Calculated properties

Compound	Space group	Theory	Net moment [μB/atom]
YScIn2Sn4	I4/mmm	r²SCAN+rVV10	0.00
PtHf$_{2}$Se$_{4}$S$_{2}$	#156	r²SCAN+D4	0.00
LuSe$_{2}$S	#63	r²SCAN	0.00
NaPbP	#194	r²SCAN	0.00
TlAsO$_{3}$	#148	HSE06	0.00
KAlTe$_{2}$	#140	r²SCAN	0.00
Na3AgS2	Ibam	rev-vdW-DF2	0.00
Rb2ZnCl4	Pnma	r²SCAN+rVV10	0.00